DFT results

ZrO2 in the antipolar Pbca structure, dual-substituted on the cation sublattice with 6.25% Y and 6.25% Nb, in-plane cell vectors of the polar phase's (001) plane scaled by +2% biaxial strain, own orientation of lowest energy, one special quasi-random Zr28Y2Nb2O64 cell by HSE06 on r2SCAN+rVV10 geometries (remark: not checked against measurements) -> HOMO energy relative to the polar Pca2_1 film, anion-aligned -0.08 eV, ΔE_CBM vs polar Pca21 film (anion alignment) -0.16 eV
antipolar orthorhombic (Pbca) ZrO2 with La on 6.25% of the cation sites and compensating vacancies on 1.56% of the O sites, clamped to the polar phase's (111) plane at -3% biaxial strain, in its own lowest orientation, one quasi-random Zr30La2O63 cell by HSE06 on r2SCAN+rVV10 geometries (remark: not checked against measurements) -> HOMO energy relative to the polar Pca2_1 film, anion-aligned 0.01 eV, ΔE_CBM vs polar Pca21 film (anion alignment) -0.27 eV
Gd-substituted Pbca HfO2 (antipolar orthorhombic), Gd/(all cations) = 6.25%, compensating O vacancy site fraction = 1.56%, in-plane cell vectors of the polar phase's (111) plane scaled by -1% biaxial strain, own orientation of lowest energy, one special quasi-random Hf30Gd2O63 cell by HSE06 on r2SCAN+rVV10 geometries (remark: not checked against measurements; 4f levels left out) -> HOMO energy relative to the polar Pca2_1 film, anion-aligned -0.13 eV, ΔE_CBM vs polar Pca21 film (anion alignment) 0.56 eV
antipolar orthorhombic (Pbca) HfO2 with N on 3.12% of the anion sites and compensating vacancies on 1.56% of the O sites, clamped to the polar phase's (111) plane at -2% biaxial strain, in its own lowest orientation, Hf32O61N2 cell by HSE06 on r2SCAN+rVV10 geometries (remark: not checked against measurements) -> HOMO energy relative to the polar Pca2_1 film, anion-aligned 0.11 eV, ΔE_CBM vs polar Pca21 film (anion alignment) -0.14 eV
antipolar orthorhombic (Pbca) HfO2 with Ba on 6.25% of the cation sites and compensating vacancies on 3.12% of the O sites, clamped to the polar phase's (111) plane at 0% biaxial strain, in its own lowest orientation, one quasi-random Hf30Ba2O62 cell by HSE06 on r2SCAN+rVV10 geometries (remark: not checked against measurements) -> HOMO energy relative to the polar Pca2_1 film, anion-aligned -0.10 eV, ΔE_CBM vs polar Pca21 film (anion alignment) 0.20 eV
Pca2₁ HfO2 with 6.25% Ce on the cation sites, in-plane cell vectors of the polar phase's (001) plane scaled by +3% biaxial strain, own orientation of lowest energy, one special quasi-random Hf30Ce2O64 cell by HSE06 on r2SCAN+rVV10 geometries (remark: not checked against measurements) -> HOMO energy relative to the polar Pca2_1 film, anion-aligned -0.01 eV, ΔE_CBM vs polar Pca21 film (anion alignment) 0.07 eV
monoclinic (P21/c) HfO2 with uncompensated vacancies on 3.12% of the O sites, clamped to the polar phase's (001) plane at -2% biaxial strain, in its own lowest orientation, Hf32O62 cell by HSE06 on r2SCAN+rVV10 geometries (remark: not checked against measurements) -> HOMO energy relative to the polar Pca2_1 film, anion-aligned 0.45 eV, ΔE_CBM vs polar Pca21 film (anion alignment) 0.16 eV
tetragonal (P42/nmc) phase of HfO2 doped with Sc on 12.5% of cation sites, with 3.12% of the O sites vacant for charge compensation, in-plane cell vectors of the polar phase's (001) plane scaled by +2% biaxial strain, own orientation of lowest energy, one special quasi-random Hf28Sc4O62 cell by HSE06 on r2SCAN+rVV10 geometries (remark: not checked against measurements; the tetragonal cell is distorted, and is tetragonal only on average) -> HOMO energy relative to the polar Pca2_1 film, anion-aligned -0.12 eV, ΔE_CBM vs polar Pca21 film (anion alignment) 0.15 eV